Calculated properties

## HfO2 in Pca21, Mg on Hf's site next to Si on Hf's site, charge -2, C1 symmetry
HSE06 at r²SCAN's lattice results
remark: the structure may be metastable in r2SCAN
average Si–O bond length over 2 bonds to the defect Si: 1.682 angstrom